{"compound": "O/Ru(0001) with 15.9 O per nm² added to the bare surface", "system": "one impact of a neutral 25 eV Ar atom, incident along the normal, on a line that passes 0.79 Å from O 1.2 Å above the top and 0.77 Å from Ru at the top, slab at 0 K, depths below the host's highest atom, negative above it", "method": "r²SCAN molecular dynamics", "remark": "one trajectory, not a mean", "potential energy change at 1.2 fs [eV]": -0.02, "potential energy change at 7.1 fs [eV]": 0.09, "potential energy change at 13 fs [eV]": 1.37, "potential energy change at 20.3 fs [eV]": 8.06, "potential energy change at 31.1 fs [eV]": 16.95, "potential energy change at 34.9 fs [eV]": 17.47}
{"compound": "hydroxylated bixbyite Y2O3(111), with 3.1 bridging OH per nm², after replacing 3.1 OH per nm² by Br", "system": "1.94 nm² cell", "method": "r²SCAN+rVV10", "vacuum level shift relative to the unmodified surface, referenced to the electrostatic potential deep in the slab [eV]": 1.88}
{"compound": "tetragonal Al3Zr", "space_group": "No. 139", "system": "(101) facet, D023 structure, 15.6 Å slab, relaxed in the 1×1 cell, cut between atomic planes 0.49 Å apart, with Al outermost on both sides, on one of the slab's two faces, for the Al atom 0.47 Å below the outermost atom", "method": "r²SCAN", "vertical shift from the bulk lattice site (positive towards the vacuum) [Å]": -0.11, "displacement parallel to the surface from the ideal bulk site [Å]": 0.16, "partial charge from Bader analysis [e]": -0.21, "minimum Al-Al distance [Å]": 2.567}
{"compound": "amorphous GaZnO_x (Ga/Zn = 5/1)", "system": "Ga atom (neighbours O at 1.84, 1.89 and 1.92 Å; H at 1.52 Å; nearest metal Zn at 2.87 Å; 1.52 Å from the defect) at an O vacancy holding two H (charge 0; as two H on metals; the missing O was bonded to 3 Ga; nearest metals Ga at 1.9 Å, Ga at 2.1 Å, Ga at 2.6 Å, Ga at 3.0 Å and Ga at 3.4 Å)", "method": "LAK on r²SCAN geometries", "remark": "such values missed their lab check; a learned potential made the glass", "quadrupole interaction constant C_Q of the ⁷¹Ga nucleus [MHz]": -28.7, "EFG tensor asymmetry": 0.52}
{"compound": "monoclinic GaInO4Zn", "space_group": "No. 10", "system": "Mg incorporated on the Zn sublattice adjacent to F in an interstitial position, with its cations ordered, net spin 2 μB at charge +1 and 1 μB at charge 0, in a metastable form at charge 0", "method": "HSE", "remark": "the same atoms are lower as another defect; the spin is unsure", "(+1/0) level relative to the valence band maximum [eV]": 0.46, "(+1/0) level's depth below the conduction band minimum [eV]": 2.56}
{"compound": "α-cristobalite SiO2(101) surface with 4.9 single silanol groups per nm²", "system": "band of the Si-O stretch of O bonded to Si and Y (the higher in wavenumber of 2 such; one mode per cell) at the reacting site before the step Y-O-H* + HfCl4 → Y-O-HfCl3* + HCl (earlier: YCp3 binds at O-H and loses Cp as CpH, then H2O replaces the grafted group's Cp with OH, releasing CpH (twice)), 1.6 nm² cell", "method": "rev-vdW-DF2", "remark": "not checked against measurements; one OH had gained or lost an atom beforehand, which the equation doesn't show", "integrated IR absorption intensity per cell, polarised along the surface normal [km/mol]": 320}
{"compound": "Au_Mo substitutional defect in amorphous MoN", "system": "mean over sites", "method": "r²SCAN", "remark": "not checked against measurements; a learned potential made the glass; other atoms move most in some hops; some hops end in hardly any well; sites were chosen for an easy hop of the host's atom", "hopping barrier to a neighbouring vacant Mo site [eV]": 0.43}
{"compound": "c-In2O3", "system": "N incorporated on the O sublattice adjacent to an In vacancy defect, charge 0, C1 symmetry, atom: the defect's N, with 1 O and 1 In as neighbours", "method": "r²SCAN", "largest principal self-force constant with all other atoms frozen [eV/Å²]": 60.2, "self-force constant along the middle principal axis with the rest of the lattice frozen [eV/Å²]": 3.35, "minimum principal value of the onsite force-constant tensor Φii (all other atoms clamped) [eV/Å²]": 2.82}
{"compound": "(111) face of bare iridium", "system": "ordered monolayer of the phosphonic acid C18H39O3P (R-PO(OH)2 → RPO3H* + ½ H2, R = octadecyl), 3.93 molecules per nm², 1 per cell", "method": "rev-vdW-DF2", "remark": "not checked against measurements", "work function of the surface without the monolayer [eV]": 5.78}
{"compound": "OH-covered a-HfO2 with 6.7 OH sites per nm²", "system": "reaction O-H* + Si2Cl6 → O-Si(SiCl3)Cl2* + HCl (first ligand exchange; SiCl3 = trichlorosilyl), 1.19 nm² cell", "method": "r²SCAN+rVV10", "remark": "not checked against measurements; one patch of a glass that a learned potential made; other bonds change too", "reaction energy from separated reactants to separated products [eV]": -0.91, "energy of the adsorbed products relative to the separated reactants, prior to desorption [eV]": -1.15, "ΔE for desorption of the volatile product [eV]": 0.24}
{"compound": "Si–O bond cleavage of Si(OH)3–OSi(CH3)3 by the F⁻ anion in aqueous solution (cluster model of a silylated oxide or low-k dielectric film)", "system": "3 further explicit waters, etchant at 1 mol/L, associative path", "method": "r²SCAN-D4/SMD//B3LYP-D4", "remark": "this method missed its lab check", "reactant-complex free energy at 25 °C, referenced to the free reactants [kJ/mol]": 2.6, "free energy of the Si–F bond-forming transition state TS1 relative to the isolated reactants at 25 °C [kJ/mol]": 47.9, "ΔG(separated reactants → intermediate adduct) at 25 °C [kJ/mol]": 33.6, "Gibbs free energy change ΔG on going from the separated reactants to the second TS (Si–O scission) at 25 °C [kJ/mol]": 63.7, "product-complex free energy at 25 °C, referenced to the free reactants [kJ/mol]": 27.6}
{"compound": "hydrogen-terminated silicon (110) with one hydrogen atom on each outermost silicon atom", "system": "F atom (bonded to Si of the surface; accepting an H bond from N) of reacted NF3 (split into F2HN (with H from the slab, with no bond to the surface) and F (on Si)), coverage 0.80 per nm²", "method": "PBEsol ΔSCF on r²SCAN+rVV10 geometries", "remark": "other products may be lower", "F 1s core ionization energy (relative to the vacuum level of the surface with no adsorbate, calibrated using one experimental peak) [eV]": 690.37}
{"compound": "amorphous InGaO_x (In/Ga = 2/1)", "system": "O atom (bonded to 3 In and 1 Ga; 2.87 Å from the defect) at two interstitial H from a split H2 (charge 0; as one H on metal and a hydroxyl; the metals nearest to either H are In at 1.7 Å, Ga at 2.5 Å, In at 2.7 Å, In at 2.8 Å and In at 3.0 Å)", "method": "LAK on r²SCAN geometries", "remark": "such values missed their lab check; a learned potential made the glass", "¹⁷O quadrupole coupling constant (C_Q) [MHz]": 2.03}
{"compound": "θ-Al2O3", "space_group": "No. 12", "system": "O vacancy defect, on the O site with 3 Al neighbours at a mean 1.79 Å, net spin 1 μB at charge +1 and 0 μB at charge 0, in a metastable form at charge +1", "method": "r²SCAN", "remark": "one charge is never the lowest (negative U); this method missed its lab check", "(+1/0) level relative to the valence band maximum [eV]": 1.94, "(+1/0) level's depth below the conduction band minimum [eV]": 3.63}
{"compound": "h-BN", "space_group": "No. 194", "system": "C incorporated on the B sublattice adjacent to Si incorporated on the B sublattice, at the measured lattice, charge 0, C1 symmetry, atom: the defect's C, with 3 N as neighbours", "method": "RPBE", "ωE (stiffest axis, all other atoms clamped) [1/cm]": 1258}
{"compound": "Mo((CH3)3CN)2Cl2 adsorbed on Mo(110) precovered with 11.4 Si per nm²", "system": "1.75 nm² cell", "method": "optB88-vdW//rev-vdW-DF2", "remark": "the same calculation in rev-vdW-DF2 missed its lab check on clean surfaces; the surface itself rearranges; an adsorbed state may be short-lived; it may split as it lands; the clean surface was searched harder than the layer", "change in E_ads with respect to the pristine surface (positive = less strongly bound) [eV]": 2.99}